DFT results

Sr₄Zn (I4/mmm), +1.2% biaxial strain in the (100) plane
functional: BEEF-vdW
computed band gap: 0.00 eV

Co₃Cu₆TiZr₂ (Fmmm), -1.6% biaxial strain in the (001) plane
functional: EAM (force field)
remark: doubtful: it relaxed to a cell whose proportions differ from the given one's by over 8%
energy relative to the unstrained cell: 4.797 meV/atom
mean in-plane stress, positive in tension: -3.633 GPa